Computed values

* β-Si3N4 (P63/m), C on N's site next to a vacancy of N, charge -1, spin 1/2, on the N site with 3 Si at a mean 1.73 Å and the N site with 3 Si at a mean 1.74 Å, about Cs symmetry, nucleus: Si with 2 N at 1.77 Å and 1 C at 1.78 Å, 3.0 Å from the atom with the most spin: HSE06 hybrid DFT (remark: the isotropic part lacks core polarization) principal ²⁹Si hyperfine value (smallest in size) -242 MHz, principal ²⁹Si hyperfine value (middle in size) -242 MHz, principal ²⁹Si hyperfine value (largest in size) -283 MHz
* diamond cubic Si (Fd-3m), Ga on Si's site next to a vacancy of Si, charge 0, spin 1/2, about Cs symmetry, nucleus: Si with 4 Si at 2.35 to 2.36 Å, 3.83 Å from the atom with the most spin, mean of 2 alike: HSE06 hybrid DFT (remark: the isotropic part lacks core polarization) principal ²⁹Si hyperfine value (smallest in size) -22.2 MHz, principal ²⁹Si hyperfine value (middle in size) -23.1 MHz, principal ²⁹Si hyperfine value (largest in size) -36.9 MHz
* 4H-silicon carbide (#186), (Cl_C–Va_Si) defect complex, 4H polytype, charge +1, spin 1, on the hexagonal site of Si and the quasi-cubic site of C, about Cs symmetry, nucleus: Si with 4 C at 1.83 to 1.91 Å, 1.83 Å from the atom with the most spin, mean of 4 alike: HSE06 hybrid DFT (remark: the isotropic part lacks core polarization) principal ²⁹Si hyperfine value (smallest in size) 10.8 MHz, principal ²⁹Si hyperfine value (middle in size) 11.9 MHz, principal ²⁹Si hyperfine value (largest in size) 12.7 MHz